According to r²SCAN+U, FeMn$_{2}$SbO$_{6}$ (space group P2$_{1}$/c, No. 14) has a rigidity modulus of 85.8 GPa, a modulus of elasticity in tension of 223 GPa, a Poisson ratio of 0.30, a mass per unit volume of 5.88 g cm⁻³, a modulus of hydrostatic compression of 185 GPa and a universal elastic anisotropy index of 0.04. As measured, FeMn2SbO6 (ilmenite type, R-3) has a density of 5.63 g/cm³.
According to r2SCAN, the La-Ni-Au compound La$_{4}$NiAu (space group P2$_{1}$/m, No. 11) has a rigidity modulus of 15.6 GPa, a modulus of elasticity in tension of 41.0 GPa, a Poisson ratio of 0.31, a mass per unit volume of 7.45 g cm⁻³, a modulus of hydrostatic compression of 34.3 GPa and a universal elastic anisotropy index of 0.72.
According to r2SCAN, the La-Mg-Ga compound La$_{3}$Mg$_{3}$Ga$_{8}$ (space group Immm, No. 71) has a rigidity modulus of 41.1 GPa, a modulus of elasticity in tension of 102 GPa, a Poisson ratio of 0.24, a mass per unit volume of 5.80 g cm⁻³, a modulus of hydrostatic compression of 64.9 GPa and a universal elastic anisotropy index of 0.60.
According to r2SCAN, the Ta-W-Ru compound Ta$_{6}$W$_{5}$Ru (space group Immm, No. 71) has a rigidity modulus of 102 GPa, a modulus of elasticity in tension of 271 GPa, a Poisson ratio of 0.33, a mass per unit volume of 17.6 g cm⁻³, a modulus of hydrostatic compression of 263 GPa and a universal elastic anisotropy index of 0.11.
At the r²SCAN+rVV10 level, MgGaAlTe$_{4}$ (magnesium gallium aluminum telluride) (space group I$\bar{4}$, No. 82) shows a rigidity modulus of 17.4 GPa, a modulus of elasticity in tension of 44.1 GPa, a Poisson ratio of 0.27, a mass per unit volume of 4.68 g cm⁻³, a modulus of hydrostatic compression of 32.0 GPa and a universal elastic anisotropy index of 1.1.
At the r2SCAN level, LaRh2P (space group Cmcm) shows a rigidity modulus of 55.7 GPa, a modulus of elasticity in tension of 148 GPa, a Poisson ratio of 0.33, a mass per unit volume of 8.52 g cm⁻³, a modulus of hydrostatic compression of 142 GPa and a universal elastic anisotropy index of 0.38.
At the r²SCAN+U level, Mn$_{5}$TiP$_{6}$O$_{24}$ (space group P1, No. 1) shows a rigidity modulus of 54.0 GPa, a modulus of elasticity in tension of 142 GPa, a Poisson ratio of 0.32, a mass per unit volume of 3.38 g cm⁻³, a modulus of hydrostatic compression of 130 GPa and a universal elastic anisotropy index of 0.24.
According to r2SCAN, V2Rh2C (space group R-3m) has a rigidity modulus of 124 GPa, a modulus of elasticity in tension of 318 GPa, a Poisson ratio of 0.29, a mass per unit volume of 8.96 g cm⁻³, a modulus of hydrostatic compression of 248 GPa and a universal elastic anisotropy index of 0.43.
At the r2SCAN level, the Ba-Mg-In compound BaMgIn$_{11}$ (space group C2/m, No. 12) shows a rigidity modulus of 7.8 GPa, a modulus of elasticity in tension of 21.9 GPa, a Poisson ratio of 0.41, a mass per unit volume of 6.59 g cm⁻³, a modulus of hydrostatic compression of 38.4 GPa and a universal elastic anisotropy index of 1.0.
At the r2SCAN level, Y$_{2}$Hf$_{2}$Sn$_{2}$N (yttrium hafnium tin nitride) (space group I4/mmm, No. 139) shows a rigidity modulus of 53.0 GPa, a modulus of elasticity in tension of 136 GPa, a Poisson ratio of 0.28, a mass per unit volume of 8.45 g cm⁻³, a modulus of hydrostatic compression of 103 GPa and a universal elastic anisotropy index of 0.46.
According to r²SCAN+rVV10, the Ba-Rh-Ag compound Ba$_{2}$RhAg (space group R3m, No. 160) has a rigidity modulus of 4.9 GPa, a modulus of elasticity in tension of 13.5 GPa, a Poisson ratio of 0.39, a mass per unit volume of 5.30 g cm⁻³, a modulus of hydrostatic compression of 16.8 GPa and a universal elastic anisotropy index of 6.4.
According to r2SCAN, AgMoTeO6 (space group P-31c) has a rigidity modulus of 22.0 GPa, a modulus of elasticity in tension of 60.3 GPa, a Poisson ratio of 0.37, a mass per unit volume of 5.87 g cm⁻³, a modulus of hydrostatic compression of 56.7 GPa and a universal elastic anisotropy index of 4.9.
At the r²SCAN+rVV10 level, Ca$_{4}$Bi$_{2}$O (calcium bismuth oxide) (space group P2$_{1}$/m, No. 11) shows a rigidity modulus of 21.1 GPa, a modulus of elasticity in tension of 52.3 GPa, a Poisson ratio of 0.24, a mass per unit volume of 4.92 g cm⁻³, a modulus of hydrostatic compression of 31.6 GPa and a universal elastic anisotropy index of 1.2.
At the r2SCAN level, Ti$_{3}$Si (titanium silicide) (space group I$\bar{4}$, No. 82) shows a rigidity modulus of 65.4 GPa, a modulus of elasticity in tension of 168 GPa, a Poisson ratio of 0.28, a mass per unit volume of 4.38 g cm⁻³, a modulus of hydrostatic compression of 130 GPa and a universal elastic anisotropy index of 0.24.
According to r2SCAN, Y$_{2}$TaC$_{2}$ (yttrium tantalum carbide) (space group C2/c, No. 15) has a rigidity modulus of 89.6 GPa, a modulus of elasticity in tension of 216 GPa, a Poisson ratio of 0.21, a mass per unit volume of 7.34 g cm⁻³, a modulus of hydrostatic compression of 121 GPa and a universal elastic anisotropy index of 0.32.
According to r2SCAN, cubic perovskite NbKO$_{3}$ has a rigidity modulus of 125 GPa, a modulus of elasticity in tension of 310 GPa, a Poisson ratio of 0.24, a mass per unit volume of 4.68 g cm⁻³, a modulus of hydrostatic compression of 195 GPa and a universal elastic anisotropy index of 0.34. When it is measured, the density is 4.634 g/cm³ (cubic perovskite, calculated from crystal structure). When NbKO3 (orthorhombic, Amm2) is measured, the bulk modulus is 143 GPa (300 K, isothermal, Murnaghan fit to 12 GPa, high-pressure X-ray diffraction).
At the r2SCAN level, the Sc-Co compound Sc$_{6}$Co$_{5}$ (space group Immm, No. 71) shows a rigidity modulus of 49.8 GPa, a modulus of elasticity in tension of 126 GPa, a Poisson ratio of 0.26, a mass per unit volume of 5.13 g cm⁻³, a modulus of hydrostatic compression of 87.8 GPa and a universal elastic anisotropy index of 0.83.
At the r2SCAN level, the Sr-Ag-Zn compound SrAg$_{3}$Zn$_{2}$ (space group Cmcm, No. 63) shows a rigidity modulus of 19.7 GPa, a modulus of elasticity in tension of 53.3 GPa, a Poisson ratio of 0.35, a mass per unit volume of 7.17 g cm⁻³, a modulus of hydrostatic compression of 58.9 GPa and a universal elastic anisotropy index of 0.61.
At the r2SCAN level, the W-Pd compound WPd$_{2}$ (space group I4/mmm, No. 139) shows a rigidity modulus of 95.7 GPa, a modulus of elasticity in tension of 252 GPa, a Poisson ratio of 0.32, a mass per unit volume of 14.6 g cm⁻³, a modulus of hydrostatic compression of 227 GPa and a universal elastic anisotropy index of 0.87.
According to r2SCAN, the Sr-Mg-Au-Zn compound SrMgAu$_{2}$Zn$_{2}$ (space group P$\bar{3}$m1, No. 164) has a rigidity modulus of 26.5 GPa, a modulus of elasticity in tension of 70.1 GPa, a Poisson ratio of 0.32, a mass per unit volume of 8.36 g cm⁻³, a modulus of hydrostatic compression of 62.5 GPa and a universal elastic anisotropy index of 0.52.
At the r2SCAN level, CoRh$_{2}$Se$_{6}$ (cobalt rhodium selenide) (space group C2/m, No. 12) shows a rigidity modulus of 55.2 GPa, a modulus of elasticity in tension of 139 GPa, a Poisson ratio of 0.26, a mass per unit volume of 7.33 g cm⁻³, a modulus of hydrostatic compression of 93.4 GPa and a universal elastic anisotropy index of 0.46.
At the r2SCAN level, the Sr-Pd-Al-Sn compound Sr$_{2}$Pd$_{4}$AlSn$_{3}$ (space group P$\bar{4}$m2, No. 115) shows a rigidity modulus of 21.5 GPa, a modulus of elasticity in tension of 59.3 GPa, a Poisson ratio of 0.38, a mass per unit volume of 7.27 g cm⁻³, a modulus of hydrostatic compression of 82.2 GPa and a universal elastic anisotropy index of 0.46.
According to r2SCAN, Cu7ZnAl4 (space group P-1) has a rigidity modulus of 46.4 GPa, a modulus of elasticity in tension of 125 GPa, a Poisson ratio of 0.35, a mass per unit volume of 6.78 g cm⁻³, a modulus of hydrostatic compression of 138 GPa and a universal elastic anisotropy index of 15.
According to r2SCAN, YPd12In3 (space group P4/mmm) has a rigidity modulus of 42.4 GPa, a modulus of elasticity in tension of 116 GPa, a Poisson ratio of 0.37, a mass per unit volume of 10.9 g cm⁻³, a modulus of hydrostatic compression of 153 GPa and a universal elastic anisotropy index of 2.4.
At the r2SCAN level, GdRu2Al10 (space group Cmcm) shows a rigidity modulus of 78.0 GPa, a modulus of elasticity in tension of 193 GPa, a Poisson ratio of 0.24, a mass per unit volume of 4.98 g cm⁻³, a modulus of hydrostatic compression of 123 GPa and a universal elastic anisotropy index of 0.16.
At the r2SCAN level, LaMgAu4Zn2 (space group No. 166) shows a rigidity modulus of 28.7 GPa, a modulus of elasticity in tension of 77.9 GPa, a Poisson ratio of 0.36, a mass per unit volume of 11.5 g cm⁻³, a modulus of hydrostatic compression of 90.7 GPa and a universal elastic anisotropy index of 1.3.
At the r2SCAN level, CaS$_{2}$C$_{2}$N$_{2}$ (space group C2/c, No. 15) shows a rigidity modulus of 18.9 GPa, a modulus of elasticity in tension of 47.5 GPa, a Poisson ratio of 0.26, a mass per unit volume of 2.14 g cm⁻³, a modulus of hydrostatic compression of 30.0 GPa and a universal elastic anisotropy index of 1.4.
According to r2SCAN, the Sr-Zn-Al compound Sr$_{2}$ZnAl$_{3}$ (space group Cm, No. 8) has a rigidity modulus of 34.5 GPa, a modulus of elasticity in tension of 82.5 GPa, a Poisson ratio of 0.20, a mass per unit volume of 3.61 g cm⁻³, a modulus of hydrostatic compression of 44.8 GPa and a universal elastic anisotropy index of 0.45.
According to r2SCAN, the Zr-Hg compound ZrHg$_{3}$ (space group Pm$\bar{3}$m, No. 221) has a rigidity modulus of 21.4 GPa, a modulus of elasticity in tension of 59.7 GPa, a Poisson ratio of 0.40, a mass per unit volume of 13.4 g cm⁻³, a modulus of hydrostatic compression of 94.9 GPa and a universal elastic anisotropy index of 5.9.
According to r2SCAN, Pd$_{5}$AgP (palladium silver phosphide) (space group P4/mmm, No. 123) has a rigidity modulus of 49.2 GPa, a modulus of elasticity in tension of 134 GPa, a Poisson ratio of 0.36, a mass per unit volume of 10.4 g cm⁻³, a modulus of hydrostatic compression of 165 GPa and a universal elastic anisotropy index of 0.73.
According to r2SCAN, Zr$_{2}$MoB$_{2}$ (zirconium molybdenum boride) (space group P4/mbm, No. 127) has a rigidity modulus of 129 GPa, a modulus of elasticity in tension of 319 GPa, a Poisson ratio of 0.23, a mass per unit volume of 7.25 g cm⁻³, a modulus of hydrostatic compression of 199 GPa and a universal elastic anisotropy index of 0.10.
At the r2SCAN level, SrY$_{2}$PdO$_{6}$ (strontium yttrium palladium oxide) (space group P2$_{1}$/c, No. 14) shows a rigidity modulus of 58.3 GPa, a modulus of elasticity in tension of 150 GPa, a Poisson ratio of 0.29, a mass per unit volume of 5.68 g cm⁻³, a modulus of hydrostatic compression of 109 GPa and a universal elastic anisotropy index of 0.48.